Computed values

When wurtzite AlN with Be on 16.7% of the cation sites and Sn on 16.7% of the cation sites (stress-free, one quasi-random Al32Be8Sn8N48 cell) is calculated with r2SCAN meta-GGA (remark: not checked against measurements), the a-axis lattice constant is 3.133 Å and the lattice constant c is 5.029 Å. When Si/Ti-terminated Ti₅Si₃(0001) with adsorbed TiF is calculated with rev-vdW-DF2 (remark: this method missed its lab check), the formation energy w.r.t. Ti(s) + HF(g) + H₂(g) is -2.31 eV. When NH₂* dissociation to NH* and H* on Mo/Si-terminated t-MoSi₂(110) is calculated with rev-vdW-DF2 (remark: this method missed its lab check; a much lower path may exist), the energy barrier for the surface reaction from the adsorbed initial state is 1.14 eV. We ran HSE06 hybrid DFT on diffusion of interstitial Be in bixbyite indium oxide (path: the lowest for long-range travel, charge +2) (remark: a rival form or path lies close; not checked against measurements) and found that its lowest principal value of the migration dipole tensor, P_saddle − ⟨P_ground⟩ with the ground state averaged over its orientations (positive when it dilates the lattice) is -14.1 eV, its middle principal value of the elastic dipole difference between the transition state and the orientational average of the ground state, positive for expansion is -2.6 eV and its maximum eigenvalue of the elastic dipole difference P_saddle − ⟨Pgs⟩, with ⟨ ⟩ the average over orientations (positive = expansive) is 0.9 eV. When Ru(PF₃)₅* on I-precovered Ru(0001), 2.5 I nm⁻² (slab area 1.59 × 10⁻¹⁴ cm² per cell) is calculated with rev-vdW-DF2 (remark: the layer has a lower arrangement that the search missed; the search may have missed a lower arrangement of the layer), the net atoms-in-molecules (AIM) charge of the adsorbate is -0.14 e, the work function shift upon adsorption is 0.12 eV and the harmonic ν_max of the adsorbate is 906 cm-1. When an In atom (neighbours O at 2.12, 2.13, 2.15, 2.16 and 2.22 Å; nearest metal Ga at 3.15 Å; 4.81 Å from the defect) at an O vacancy (charge +1; the missing O was bonded to 2 Ga; nearest metals Ga at 1.7 Å, Ga at 1.9 Å, Ga at 2.6 Å, In at 3.3 Å and In at 3.6 Å) in amorphous indium-gallium oxide (1:2 In:Ga) is calculated with LAK on r2SCAN geometries (remark: not checked against measurements; a learned potential made the glass; the isotropic part lacks core polarization; this form is never the stable one in HSE06), the A_iso(¹¹⁵In) is 121 MHz, the ¹¹⁵In A-tensor principal value (smallest by absolute value) is 113 MHz, the ¹¹⁵In A-tensor principal value (middle by absolute value) is 115 MHz and the ¹¹⁵In hyperfine coupling tensor principal component (largest in magnitude) is 134 MHz. When the aqueous cleavage of the Si-H bond of Si(AsH2)(SiH3)(OH)-H (a cluster model of silicon with arsenic) by water (microsolvated by 3 additional waters, in pure water, associative channel, not the lowest located) is calculated with PBE0-D3(BJ)/SMD//B3LYP-D4 (remark: this method missed its lab check), the maximum Gibbs energy rise from the reactants or any minimum to a later transition state at 25 °C is 101.4 kJ/mol. When a van der Waals stack of 3 InSe monolayers in AbbA-BccB-CaaC registry (stacking notation starts at the bottom, capitals mark anions) is calculated with HSE06 on r2SCAN+rVV10 geometries (remark: not checked against measurements), the V_2 − V_1 (mean electrostatic potential at each layer's atoms, layers numbered from the bottom) is 12.8 mV and the V_3 − V_2 (mean electrostatic potential at each layer's atoms, layers numbered from the bottom) is -11.8 mV. When zinc blende AlN co-doped with 25% Zn and 12.5% Ta on the cation sites (fully relaxed, single Al₃₀Zn₁₂Ta₆N₄₈ SQS) is calculated with r2SCAN+rVV10, the ECN of Al is 3.9, the d_mean(Al), bond length is 1.890 Å, the ECN of Ta is 3.9, the d_mean(Ta), bond length is 1.939 Å, the ECN of Zn is 3.8 and the d_mean(Zn), bond length is 2.024 Å. When oxygen vacancy near the a-SiO₂/a-InGaZnO₄ interface (model 2) (3.2 Å from interface 1 in a-InGaZnO₄, coordinated by 2 Ga and 1 Zn, EF at the a-InGaZnO₄ VBM, chemical potential referenced to O₂ molecules) is calculated with HISS (remark: one site in one model; a nearby site is lower; a lower state of another sort isn't counted; not converged with the cell's size; a lower structure may be missing; not checked against measurements), the defect formation energy in charge state +2 is -1.11 eV. We ran ωB97M-V//ωB97X-D3(BJ) on the gas-phase dissociation Ni(OH)(Me-amd) → Ni(Me-amd) + OH (Me-amd: N,N'-dimethylacetamidinato) (remark: not checked against measurements) and found that its bond dissociation energy (BDE) at 0 K is 3.87 eV. When Ta_6 on clean Si(100)-p(2×2) with buckled dimers (no chemical reaction with the support) is calculated with HSE06+D3(BJ)//r2SCAN+rVV10 (remark: the same calculation in r2SCAN+rVV10 missed its lab check; an atom lies within the surface; a larger cell may hold a lower, longer shape; rests on an intact structure that is metastable against reacting with the surface; the flat form isn't level), the energy of the heaped or upright form less the flat-lying form is 0.49 eV. We ran r2SCAN meta-GGA on ZnO in P63mc (wurtzite structure, in shear on (10-11) along [-12-10], other stresses relaxed) and found that its minimum Zn–O distance at maximum stress among atoms that are neighbors in the unstrained crystal is 1.98 Å and its d_max(Zn–O) at peak stress over pairs that are neighbors at zero strain is 2.00 Å. When near-surface diffusion of C deeper into Al/Co-terminated CoAl(110) (carbon at 1.5 atoms per nm², moving from its lowest energy minimum at depths up to 2.15 Å to its lowest at depths of 2.15 to 4.3 Å) is calculated with BEEF-vdW on rescaled rev-vdW-DF2 geometries (remark: not checked against measurements), the overall classical barrier height (ZPE excluded) is 2.21 eV. We ran r2SCAN meta-GGA on interstitial C impurity at an asymmetric Σ27 grain boundary in fcc Rh, (1 4̄ 1)/(1̄1 4̄ 5), misorientation 35.4° (MLIP stability rank 2/129 (rank 1 most stable), solute coverage 1.09 atoms/nm²) (remark: not checked against measurements) and found that its solute energy relative to that at its most favourable site in bulk Rh (negative values indicate a segregation tendency) is -0.98 eV. We ran r2SCAN meta-GGA on a H_N center in wurtzite aluminum nitride (-1 charge state, spin 1/2, H relaxed to an interstitial-like position next to its vacated site) and found that its distance r(H–Al) to the 5th nearest Al (counting atoms neighbouring H or its site before relaxation) is 2.45 Å, its radial force constant for the 5th shortest H–Al contact (counting Al atoms neighbouring H or its unrelaxed site) is -1.1 eV/Å², its distance r(H–N) to the 4th nearest N (counting atoms neighbouring H or its site before relaxation) is 2.48 Å, its radial force constant for the 4th shortest H–N contact (counting N atoms neighbouring H or its unrelaxed site) is 2.4 eV/Å², its distance r(H–Al) to the 6th nearest Al (counting atoms neighbouring H or its site before relaxation) is 3.15 Å and its radial force constant for the 6th shortest H–Al contact (counting Al atoms neighbouring H or its unrelaxed site) is 0.0 eV/Å². When the gas-phase protolysis Rh(acac)3 + HI → Rh(acac)2I + Hacac (Hacac: acetylacetone (enol), acac: acetylacetonate) is calculated with ωB97X-D3(BJ), the entropy of reaction at 298 K and 1 bar is 52.2 J/(mol K) and the vibrational zero-point term in ΔrH is 11.1 kJ/mol. We ran transition-state theory on r2SCAN+rVV10 on dicarbonyl(methylcyclopentadienyl)(nitrosyl)molybdenum adsorbed on a full inhibitor layer of bis(dimethylamino)dimethylsilane (bound by SiMe2(NMe2)2 → SiC4H12N* + C2H6N*; 1.1 per nm²), less one molecule per cell, on clean TiN(100) (lateral cell area 1.78 nm², under 10 Pa of gas) (remark: not checked against measurements; its electronic state is in doubt; with estimated vibrations) and found that its common logarithm of the fraction of sites occupied by the intact molecule at equilibrium at 250 °C, disregarding reactions is 0.0. We ran r2SCAN+rVV10 on an antiparallel bilayer of ZrSe2 in AbC AcB stacking (sites lettered from the bottom, anions in capitals, in an applied vertical field D/ε0, positive upward, atoms held fixed, steps are vacuum above minus below, without the applied field's own drop) (remark: not checked against measurements) and found that its Δφ (D/ε0 = -2 V/nm) is -2002.3 mV, its Δφ (D/ε0 = -1 V/nm) is -968.9 mV, its Δφ (D/ε0 = -0.4 V/nm) is -349.1 mV, its Δφ (D/ε0 = 0 V/nm) is 64.2 mV, its Δφ (D/ε0 = 0.4 V/nm) is 477.7 mV and its Δφ (D/ε0 = 1 V/nm) is 1097.8 mV. We ran r2SCAN+rVV10 on rev-vdW-DF2 geometries on an ordered monolayer of the thiol C4H10S (R-SH → RS* + ½ H2, R = butyl) on Au(111) (clean surface) (4.58 molecules per square nanometre, with 1 in the computational cell) (remark: this kind of calculation missed its lab check; without the metal adatoms that real thiolates bind; such changes were mostly too negative; without the herringbone reconstruction) and found that its work function change upon coating is -1.40 eV. When NH₂N on Mo/N-terminated β-Mo₂N(001) is calculated with RPBE//rev-vdW-DF2 (remark: the same calculation in rev-vdW-DF2 missed its lab check), the E_f (vs. NH₃(g), H₂(g)) is 1.26 eV. We ran scalar-relativistic r2SCAN on an isolated neutral P–Hf atom pair (lowest-energy state found, ratio of the interatomic potential to the unscreened nuclear repulsion) (remark: not checked against measurements) and found that its screening function φ(0.6 Å) is 0.0319, its screening function φ(0.7 Å) is 0.0218 and its screening function φ(0.8 Å) is 0.0155. We ran r2SCAN meta-GGA on a Ga atom (neighbours O at 1.83, 1.83, 1.86 and 1.88 Å; nearest metal Ga at 2.97 Å; 3.51 Å from the defect) at interstitial H (charge +1; as a hydroxyl; nearest metals In at 2.6 Å, Zn at 2.6 Å, Ga at 2.7 Å, In at 2.8 Å and Zn at 2.8 Å) in amorphous InGaZnO4 of low density (5.24 g/cm³) (remark: not checked against measurements; a learned potential made the glass; without the cell's charged background, about 0.2 eV higher per unit of positive charge; with the core hole its sign may differ) and found that its Ga 1s XPS binding energy shift (initial-state approximation) referenced to the mean of all Ga sites in the defect-free film is 0.11 eV and its initial-state ΔBE(Ga 1s) vs. the same atom without the defect is 0.35 eV. When the aqueous equilibrium [Cu(H2O)4]⁺ + CH4N2S ⇌ [Cu(CH4N2S)(H2O)3]⁺ + H2O (ligand, in any protonation state: thiourea) is calculated with ωB97M-V/SMD//B3LYP-D4 with 12 explicit outer waters plus a DLPNO-CCSD(T) correction found without them (remark: the same calculation in ωB97M-V/SMD missed its lab check; the method's mean absolute error on like measurements is 2.3 log units; a structure keeps a stray imaginary mode), the log K for binding at 25 °C is 8.0. When an O atom (bonded to 3 Ga at 1.81 to 1.90 Å) (the higher in coupling of 2 such) in amorphous Ga₂O₃ (a-Ga₂O₃) (melt-quench model no. 1, without defects) is calculated with r2SCAN with semicore states (remark: such values missed their lab check; a learned potential made the glass), the ¹⁷O C_Q is 6.11 MHz. We ran binary-encounter-Bethe (BEB) theory on Hartree-Fock orbitals with an ωB97M-V threshold on gaseous ZrCp(OH)3 (name: (cyclopentadienyl)trihydroxozirconium) (remark: not checked against measurements; Hartree-Fock's electronic state may differ from DFT's) and found that its maximum total ionisation cross section by electron impact is 19.5 Å² and its electron energy at the peak of the ionisation cross section is 82 eV. When the reaction Ni(Me-amd)2* + H* → Ni(Me-amd)* + HMe-amd* on Si-terminated NiSi2(111) (HMe-amd: N,N'-dimethylacetamidine, Me-amd: N,N'-dimethylacetamidinate) is calculated with rev-vdW-DF2 (remark: the saddle is only one stage's, and another may be higher; DFT didn't follow the whole path), the stretched Ni-N bond length in the TS geometry (bond breaking) is 1.93 Å, the N···H distance in the TS geometry (bond making) is 1.51 Å, the absolute value of the transition-state imaginary frequency, frozen slab is 957 cm-1, the q_Bader(ads) at the TS is -1.38 e and the ZPE correction to the forward barrier is -0.07 eV. When the third transition state for H₃PO₄-assisted hydrolysis of the Si–N bond in the silicon nitride cluster model Si(NH₂)(OH)₂-NH₂ in aqueous solution (3 further explicit waters, etchant at 1 mol/L, associative path; at this point: 2 H transfers) is calculated with ωB97M-V/SMD//B3LYP-D4, the Si-N WBO (bond to leaving group) is 0.40, the q_IAO(central Si) is 1.83 e and the IAO charge on the leaving N is -0.77 e. When a Coᵢ center in 4H-silicon carbide in P6₃mc, no. 186 (4H polytype, charge 0, spin 1/2, about Cs symmetry, nucleus: Si with 4 C at 1.86 to 1.98 Å and 1 Co at 2.24 Å, 2.24 Å from the atom with the most spin) is calculated with DD-PBE0 on HSE06 geometries (remark: this charge is never the stable one), the spin density integrated over the atom's Voronoi cell is -0.004 electrons. When the transition state of the gas-phase ligand exchange PtCl2(CO)2 + BH3 → PtHCl(CO)2 + BH2Cl (singlet path) is calculated with ωB97X-D3(BJ), the imaginary frequency ν‡ (absolute value) is 158 cm-1 and the Hirshfeld partial charge summed over the first reactant's atoms is 0.31 e. We ran RPBE-D3//r2SCAN+rVV10 on BCl₂/α-cristobalite SiO₂(101), single-silanol density 4.9 nm⁻² (adsorbed without dissociation, 0.61/nm²) (remark: the same calculation in r2SCAN+rVV10 missed its lab check; at best metastable, as a reacted form is lower in r2SCAN+rVV10) and found that its adsorption energy E_ads (negative = exothermic) is -0.53 eV. When a Na_B center in cubic boron arsenide in F4̄3m, no. 216 (chemical potentials referenced to the elemental phases) is calculated with rev-vdW-DF2 with HSE06 band edges (remark: not converged with the cell's size; not checked against measurements), the formation energy with the Fermi level at midgap is 4.50 eV and the equilibrium charge state for a mid-gap Fermi level is 0.00 e.